Calculations on a Zn atom (bonded to 4 O; 2.46 Å from the defect) at interstitial H (charge -1; as a hydroxyl; nearest metals Zn at 2.4 Å, Zn at 2.5 Å, Zn at 2.7 Å, In at 3.2 Å and Ga at 3.3 Å) in amorphous InGaZnO$_4$ with a low mass density of 5.53 g cm⁻³ with LAK on r2SCAN geometries (remark: such values missed their lab check; a learned potential made the glass; it may ionize in a larger cell; metals trap two of the electrons, and in HSE06 such forms are almost never as stable as charge +1; includes a lasting rearrangement of the glass) yield a ⁶⁷Zn quadrupolar coupling constant C_Q of 38.8 MHz.